DFT results

Crystal	Symmetry	Theory	Result
rhombohedral Zn2NiSr	R3m, No. 160	GGA-PBEsol	DOS within ~0.2 eV of EF 0.547 states/eV per atom; mean carrier speed at the Fermi energy 5.554 10⁵ m/s; Hill shear modulus 24.37 GPa; VRH Young's modulus 64.11 GPa; single-crystal elastic constant C11 131.2 GPa; single-crystal elastic constant C12 59.54 GPa
tetragonal Cu4NiAl	P4/mmm, No. 123	r2SCAN+rVV10	DOS within ~0.2 eV of EF 0.409 states/eV per atom
trigonal Pt2Zr3HfN2	P3m1, No. 156	mBEEF	DOS within ~0.2 eV of EF 0.715 states/eV per atom
monoclinic Sc4SbTe4	C2/m, No. 12	OFR2	DOS within ~0.2 eV of EF 0.362 states/eV per atom